Formula & Space group & Theory & Calculated least direct gap by G0W0 with spin-orbit coupling [eV] & Calculated excess of the least direct gap over the band gap by G0W0 with spin-orbit coupling [eV] \\
\hline
GeSe2 & Fdd2 & G0W0@r2SCAN (with r2SCAN's spin-orbit coupling added) & 2.91 & 0.03 \\
Al$_4$C$_2$SeS & I$\bar{4}$ & G0W0@r2SCAN (with r2SCAN's spin-orbit coupling added) & 2.69 & 0.00 \\
Cd(OH)F & P-3m1 & G0W0@r2SCAN (with r2SCAN's spin-orbit coupling added) & 4.88 & 0.00 \\
RbSrBi & P4/nmm & G0W0@r2SCAN (with r2SCAN's spin-orbit coupling added) & 1.41 & 0.00 \\
Sr$_3$Ga$_3$Ge$_2$TaO$_{14}$ & P321 & G0W0@r2SCAN (with r2SCAN's spin-orbit coupling added) & 6.17 & 0.05 \\
Zn$_4$Be$_3$H$_4$Te$_5$ & P$\bar{4}$ & G0W0@r2SCAN (with r2SCAN's spin-orbit coupling added) & 3.20 & 0.00 \\
Na2SbAsO6 & R3 & G0W0@r2SCAN (with r2SCAN's spin-orbit coupling added) & 6.07 & 0.13 \\
KZnAs & P4/nmm & G0W0@r2SCAN (with r2SCAN's spin-orbit coupling added) & 1.01 & 0.04 \\
Bi2SiO5 & Cmc21 & G0W0@r2SCAN (with r2SCAN's spin-orbit coupling added) & 4.22 & 0.06 \\
Sr4Zr3O10 & Pbca & G0W0@r2SCAN (with r2SCAN's spin-orbit coupling added) & 5.99 & 0.06 \\
Ca$_2$Y$_2$Te$_5$ & P$\bar{3}$m1 & G0W0@r2SCAN (with r2SCAN's spin-orbit coupling added) & 2.81 & 0.66 \\
As4S4 & C2/c & G0W0@r2SCAN (with r2SCAN's spin-orbit coupling added) & 3.03 & 0.15 \\
MgAl$_{28}$O$_{42}$ & R3 & G0W0@r2SCAN & 4.30 & 0.00 \\
alpha-divanadium pentoxide & - & G0W0@r2SCAN & 3.70 & 0.32 \\
Mg$_4$PoSe$_3$ & P$\bar{3}$m1 & G0W0@r2SCAN (with r2SCAN's spin-orbit coupling added) & 0.90 & 0.00 \\
Rb$_3$AlO$_3$ & C2/m & G0W0@r2SCAN (with r2SCAN's spin-orbit coupling added) & 5.43 & 0.00 \\
In$_2$GaN$_3$ & Cm & G0W0@r2SCAN (with r2SCAN's spin-orbit coupling added) & 1.22 & 0.00 \\
Ba$_4$PtSe$_3$ & Pm$\bar{3}$m & G0W0@r2SCAN (with r2SCAN's spin-orbit coupling added) & 3.01 & 0.07 \\
CdSe$_2$ & Pbca & G0W0@r2SCAN (with r2SCAN's spin-orbit coupling added) & 1.60 & 0.13 \\
In12Ga4BiP15 & I-43m & G0W0@r2SCAN (with r2SCAN's spin-orbit coupling added) & 1.21 & 0.00 \\
AcMg$_3$Sb$_3$ & R$\bar{3}$ & G0W0@r2SCAN (with r2SCAN's spin-orbit coupling added) & 2.08 & 0.64 \\
KB$_5$C & P4/nmm & G0W0@r2SCAN & 2.16 & 0.04 \\
W2TeSe3 & P63/mmc & G0W0@r2SCAN (with r2SCAN's spin-orbit coupling added) & 1.31 & 0.05 \\
Na$_6$HgTe$_3$ & I4/mmm & G0W0@r2SCAN (with r2SCAN's spin-orbit coupling added) & 2.28 & 0.00 \\
lead tetrafluoroberyllate & Pnma & G0W0@r2SCAN (with r2SCAN's spin-orbit coupling added) & 8.21 & 0.18 \\
polycarbon monofluoride & P6$_3$mc & G0W0@r2SCAN & 6.41 & 0.00 \\
Tl3CdCl5 & C2/m & G0W0@r2SCAN (with r2SCAN's spin-orbit coupling added) & 4.40 & 0.28 \\
C$_{16}$H$_{17}$O$_2$N & P2$_1$ & G0W0@r2SCAN & 6.17 & 0.00 \\
LN-type zinc tin trioxide & - & G0W0@r2SCAN (with r2SCAN's spin-orbit coupling added) & 3.67 & 0.00 \\
LiAsF6 & R-3 & G0W0@r2SCAN (with r2SCAN's spin-orbit coupling added) & 11.37 & 0.00 \\
CdZn3In2Al2As4S4 & P1 & G0W0@r2SCAN (with r2SCAN's spin-orbit coupling added) & 1.95 & 0.02 \\
ZnS & R3m & G0W0@r2SCAN (with r2SCAN's spin-orbit coupling added) & 3.72 & 0.00 \\